{"formula": "a-In-Ga-O (cation ratio In:Ga = 1:5)", "case": "Ga atom (bonded to 5 O; 3.74 Å from the defect) at interstitial H (charge -1; as a hydroxyl; nearest metals Ga at 2.6 Å, In at 2.7 Å, Ga at 2.8 Å, Ga at 2.9 Å and Ga at 3.2 Å)", "xc": "r²SCAN", "remark": "not checked against measurements; a learned potential made the glass; metals trap two of the electrons, and in HSE06 such forms are almost never as stable as charge +1; includes a lasting rearrangement of the glass; without the cell's charged background, about 0.2 eV higher per unit of positive charge; with the core hole its sign may differ", "initial-state Ga 1s binding-energy shift (relative to its element's mean in the defect-free film) [eV]": -0.04, "initial-state Ga 1s binding-energy shift (relative to the same atom without the defect) [eV]": 0.15}
{"formula": "a-In-Ga-O (cation ratio In:Ga = 2:1)", "case": "Ga atom (bonded to 4 O; 2.85 Å from the defect) at interstitial H (charge +1; as a hydroxyl; nearest metals Ga at 2.4 Å, In at 2.6 Å, Ga at 2.8 Å, Ga at 2.9 Å and In at 3.0 Å)", "xc": "r²SCAN", "remark": "not checked against measurements; a learned potential made the glass; without the cell's charged background, about 0.2 eV higher per unit of positive charge; with the core hole its sign may differ", "initial-state Ga 1s binding-energy shift (relative to its element's mean in the defect-free film) [eV]": 0.30, "initial-state Ga 1s binding-energy shift (relative to the same atom without the defect) [eV]": 0.06}
{"formula": "amorphous In-Ga-Zn oxide (In:Ga:Zn = 3:2:1)", "case": "Ga atom (bonded to 4 O; 3.77 Å from the defect) at interstitial H (charge -1; as a hydroxyl; nearest metals Ga at 2.6 Å, In at 2.7 Å, In at 2.8 Å, In at 3.0 Å and In at 3.4 Å)", "xc": "r²SCAN", "remark": "not checked against measurements; a learned potential made the glass; it may ionize in a larger cell; metals trap two of the electrons, and in HSE06 such forms are almost never as stable as charge +1; without the cell's charged background, about 0.2 eV higher per unit of positive charge; with the core hole its sign may differ", "initial-state Ga 1s binding-energy shift (relative to its element's mean in the defect-free film) [eV]": -0.27, "initial-state Ga 1s binding-energy shift (relative to the same atom without the defect) [eV]": -0.18}
{"formula": "a-In-Ga-O (cation ratio In:Ga = 1:2)", "case": "Ga atom (with a share of the trapped electrons; neighbours O at 1.87, 1.99 and 2.07 Å; nearest metal In at 2.62 Å; 1.78 Å from the defect) at an O vacancy holding one H (charge -1; as H on metal; the missing O was bonded to 2 In and 1 Ga; nearest metals In at 1.6 Å, Ga at 1.8 Å, In at 2.5 Å, Ga at 3.1 Å and Ga at 3.3 Å)", "xc": "r²SCAN", "remark": "not checked against measurements; a learned potential made the glass; metals trap two of the electrons, and in HSE06 such forms are almost never as stable as charge +1; without the cell's charged background, about 0.2 eV higher per unit of positive charge; with the core hole its sign may differ", "initial-state Ga 1s binding-energy shift (relative to its element's mean in the defect-free film) [eV]": 0.22, "initial-state Ga 1s binding-energy shift (relative to the same atom without the defect) [eV]": -0.10}
{"formula": "amorphous Ga-Zn oxide (Ga:Zn = 5:1)", "case": "Ga atom (neighbours O at 1.82, 1.82, 1.82 and 1.91 Å; nearest metal Ga at 3.02 Å), defect-free, quenched sample 4", "xc": "r²SCAN", "remark": "not checked against measurements; a learned potential made the glass", "initial-state Ga 1s binding-energy shift (relative to its element's mean in the defect-free film) [eV]": 0.08}
{"formula": "amorphous indium gallium zinc oxide with an atomic ratio of In:Ga:Zn = 1:3:6", "case": "Ga atom (bonded to 4 O; 3.76 Å from the defect) at interstitial H (charge +1; as a hydroxyl; nearest metals Zn at 2.5 Å, Ga at 2.7 Å, In at 2.8 Å, Zn at 3.0 Å and Zn at 3.1 Å)", "xc": "r²SCAN", "remark": "not checked against measurements; a learned potential made the glass; without the cell's charged background, about 0.2 eV higher per unit of positive charge; with the core hole its sign may differ", "initial-state Ga 1s binding-energy shift (relative to its element's mean in the defect-free film) [eV]": -0.48, "initial-state Ga 1s binding-energy shift (relative to the same atom without the defect) [eV]": -0.12}
{"formula": "amorphous In-Ga-Zn oxide (In:Ga:Zn = 2:3:1)", "case": "Ga atom (bonded to 4 O; 2.43 Å from the defect) at an O vacancy holding two H (charge +2; as one H on metal and a hydroxyl; the missing O was bonded to 1 In, 2 Ga and 1 Zn; nearest metals Ga at 1.8 Å, Ga at 2.3 Å, In at 2.4 Å, Zn at 2.8 Å and Ga at 3.4 Å)", "xc": "r²SCAN", "remark": "not checked against measurements; a learned potential made the glass; without the cell's charged background, about 0.2 eV higher per unit of positive charge; with the core hole its sign may differ", "initial-state Ga 1s binding-energy shift (relative to its element's mean in the defect-free film) [eV]": 0.09, "initial-state Ga 1s binding-energy shift (relative to the same atom without the defect) [eV]": 0.67}
{"formula": "amorphous In-Ga oxide (In:Ga = 1:1)", "case": "Ga atom (neighbours O at 1.88, 1.93, 1.95, 1.98 and 2.06 Å; nearest metal Ga at 2.93 Å), defect-free, quenched sample 8", "xc": "r²SCAN", "remark": "not checked against measurements; a learned potential made the glass", "initial-state Ga 1s binding-energy shift (relative to its element's mean in the defect-free film) [eV]": -0.37}
{"formula": "a-Ga-Zn-O (cation ratio Ga:Zn = 1:5)", "case": "Ga atom (bonded to 4 O; 3.45 Å from the defect) at an O vacancy (charge 0; the missing O was bonded to 2 Ga and 1 Zn; nearest metals Ga at 1.3 Å, Ga at 1.5 Å, Zn at 2.6 Å, Zn at 3.1 Å and Zn at 3.1 Å)", "xc": "r²SCAN", "remark": "not checked against measurements; a learned potential made the glass; with the core hole its sign may differ", "initial-state Ga 1s binding-energy shift (relative to its element's mean in the defect-free film) [eV]": 0.10, "initial-state Ga 1s binding-energy shift (relative to the same atom without the defect) [eV]": 0.18}
{"formula": "a-InGaZnO4 model prepared by cooling at 3 K/ps", "case": "Ga atom (bonded to 4 O; 2.78 Å from the defect) at an O vacancy with one H 2.9 Å away (charge -1; as H on metal; the missing O was bonded to 3 In; the metals nearest to the vacant site are In at 1.9 Å, In at 1.9 Å, In at 2.0 Å, Zn at 2.9 Å and Ga at 3.5 Å)", "xc": "r²SCAN", "remark": "not checked against measurements; a learned potential made the glass; metals trap two of the electrons, and in HSE06 such forms are almost never as stable as charge +1; includes a lasting rearrangement of the glass; without the cell's charged background, about 0.2 eV higher per unit of positive charge; with the core hole its sign may differ", "initial-state Ga 1s binding-energy shift (relative to its element's mean in the defect-free film) [eV]": 0.49, "initial-state Ga 1s binding-energy shift (relative to the same atom without the defect) [eV]": -0.15}
{"formula": "amorphous In-Ga-Zn oxide (In:Ga:Zn = 1:4:1)", "case": "Ga atom (bonded to 5 O; 3.85 Å from the defect) at an O vacancy (charge 0; the missing O was bonded to 1 In, 1 Ga and 2 Zn; nearest metals Zn at 1.7 Å, In at 1.7 Å, Zn at 1.8 Å, Ga at 2.4 Å and Ga at 3.6 Å)", "xc": "r²SCAN", "remark": "not checked against measurements; a learned potential made the glass; with the core hole its sign may differ", "initial-state Ga 1s binding-energy shift (relative to its element's mean in the defect-free film) [eV]": 0.08, "initial-state Ga 1s binding-energy shift (relative to the same atom without the defect) [eV]": 0.21}
{"formula": "a-Ga-Zn-O (cation ratio Ga:Zn = 1:2)", "case": "Ga atom (bonded to 4 O; 2.46 Å from the defect) at interstitial H (charge +1; as a hydroxyl; nearest metals Zn at 2.2 Å, Ga at 2.5 Å, Zn at 2.5 Å, Zn at 2.9 Å and Ga at 3.0 Å)", "xc": "r²SCAN", "remark": "not checked against measurements; a learned potential made the glass; without the cell's charged background, about 0.2 eV higher per unit of positive charge; with the core hole its sign may differ", "initial-state Ga 1s binding-energy shift (relative to its element's mean in the defect-free film) [eV]": 0.17, "initial-state Ga 1s binding-energy shift (relative to the same atom without the defect) [eV]": 0.34}